GGA-PBEsol gives trigonal Co3 Ni1 Pt1 (P3m1) (fixed PtNiAl$_3$ cell) a net spin moment of 1.32 μB/atom. GGA-PBE gives tetragonal Co2 Pd1 Ti1 (P4mm) (fixed MnCo$_2$Pd cell) a net spin moment of 0.83 μB/atom. r²SCAN gives Mg14CuFeO16 (P4/mmm) a net spin moment of 0.16 μB/atom. GGA-PBEsol predicts that CsNiI3 (P63/mmc) has a net spin moment of 0.00 μB/atom.